At the r2SCAN + spin-orbit coupling level, V2CrMn3 [P4/mmm] shows a magnetocrystalline anisotropy energy per unit volume of 0.061 MJ/m³ and a magneto-crystalline anisotropy energy E_MCA of 0.0052 meV per magnetic atom.
According to r2SCAN + spin-orbit coupling, orthorhombic TaV3Mn4 [Pmmm, orthorhombic] has a magnetocrystalline anisotropy energy per unit volume of 0.72 MJ/m³ and a magneto-crystalline anisotropy energy E_MCA of 0.070 meV per magnetic atom.